crystal & space group & system & theory & mean lattice thermal conductivity κL at room temperature (BTE, machine learning potential) [W/mK] & κph at room temperature along the most thermally conductive direction, from the BTE using a machine learning potential (MLP) [W/mK] & smallest principal value of the MLIP-based BTE lattice thermal conductivity tensor at room temperature [W/mK] & anisotropy factor κ_lat(max)/κ_lat(min) at room temperature from the BTE with MLIP force constants & average lattice thermal conductivity without isotope scattering at room temperature from the Boltzmann transport equation with a machine-learned interatomic potential [W/mK] & mean ratio of phonon linewidth to phonon frequency at room temperature from the Boltzmann equation with MLIP force constants [%] \\
\hline
SnZn2GeP4 & I-4, no. 82 & temperature: 300 & Boltzmann equation in PET-MAD, on a structure that the potential relaxed and DFT didn't & 30.96 & 31.40 & 30.09 & 1.04 & 34.23 & 0.73 \\